DFT results

We ran r²SCAN+rVV10 on a surface Rh atom (bonded to H and 9 Rh, and to Si of the adsorbate; 0.1 Å above the adsorbate-free surface's top heavy atom; one of 3 alike) beside reacted SiH3(NEt2) (split into C4H10NSi (on Rh) and 3 × H (on Rh)) on bare Rh(111) (coverage 1.01 per nm²) (remark: other products may be lower) and found that its bond length Rh-H is 1.78 Å, its shortest bond length Rh-Rh is 2.67 Å, its longest bond length Rh-Rh is 2.76 Å and its bond length Rh-Si (to the adsorbate) is 2.28 Å.